Simulation summary

Rb3Pr3P4S16 (space group #2), vacant Pr site (VPr), 2i, frac. coords. 0.25 0.47 1.0, growth conditions minimizing the defect's E_form by r2SCAN+rVV10 with HSE06 band edges (remark: further charges may be stable) => defect formation energy ΔHD,q (q = +3, EF = EV) 0.13 eV, defect formation energy ΔHD,q (q = +1, EF = EV) 0.64 eV, defect formation energy ΔHD,q (q = 0, EF = EV) 1.97 eV, defect formation energy ΔHD,q (q = -1, EF = EV) 2.74 eV, defect formation energy ΔHD,q (q = -2, EF = EV) 4.52 eV, defect formation energy ΔHD,q (q = -3, EF = EV) 6.43 eV
In2TiO5 (space group Pnma), In on Ti's site, in the growth that favours it most by r2SCAN with HSE06 band edges => defect formation energy ΔHD,q (q = +2, EF = EV) 1.36 eV, defect formation energy ΔHD,q (q = 0, EF = EV) 2.84 eV, defect formation energy ΔHD,q (q = -1, EF = EV) 3.90 eV
Ba10Bi7Sb3O30 (space group #2), vacant Sb site (VSb), 2i, frac. coords. 0.2 0.9 0.7, growth conditions minimizing the defect's E_form by r2SCAN with HSE06 band edges (remark: further charges may be stable) => defect formation energy ΔHD,q (q = +3, EF = EV) 2.66 eV, defect formation energy ΔHD,q (q = +1, EF = EV) 2.77 eV, defect formation energy ΔHD,q (q = -1, EF = EV) 4.33 eV, defect formation energy ΔHD,q (q = -3, EF = EV) 6.04 eV
AlTaO4 (space group #12), N on the O site (NO), 4i, frac. coords. 0.36 0 0.3, growth conditions minimizing the defect's E_form by r2SCAN with HSE06 band edges (remark: further charges may be stable) => defect formation energy ΔHD,q (q = 0, EF = EV) 2.45 eV, defect formation energy ΔHD,q (q = -1, EF = EV) 4.86 eV
SrGaAlS4 (space group #125), Ho on the Sr site (HoSr), in the growth regime where the defect forms most readily by r2SCAN with HSE06 band edges (remark: further charges may be stable) => defect formation energy ΔHD,q (q = +1, EF = EV) -1.45 eV, defect formation energy ΔHD,q (q = -1, EF = EV) 5.62 eV
ordered Ge0.25Si0.75O2 (space group #154), P on the Si site (PSi), Wyckoff site 3a, x = 0.73, y = 0, z = 2/3, growth conditions minimizing the defect's formation energy by r2SCAN with HSE06 band edges => defect formation energy ΔHD,q (q = +1, EF = EV) -3.51 eV, defect formation energy ΔHD,q (q = 0, EF = EV) 1.97 eV, defect formation energy ΔHD,q (q = -1, EF = EV) 6.83 eV
sulvanite-type Cu3TaS4, Cl on the S site (ClS), in the growth regime where the defect forms most readily by r2SCAN with HSE06 band edges => defect formation energy ΔHD,q (q = +1, EF = EV) -0.06 eV, defect formation energy ΔHD,q (q = 0, EF = EV) 1.88 eV, defect formation energy ΔHD,q (q = -1, EF = EV) 4.53 eV
Y3CuGeS7 (space group #173), vacant S site (VS), growth environment most conducive to this defect, lattice site 6c (0.1, 0.58, 0.26) by r2SCAN with HSE06 band edges (remark: further charges may be stable) => defect formation energy ΔHD,q (q = +2, EF = EV) -0.48 eV, defect formation energy ΔHD,q (q = +1, EF = EV) 0.61 eV, defect formation energy ΔHD,q (q = 0, EF = EV) 1.08 eV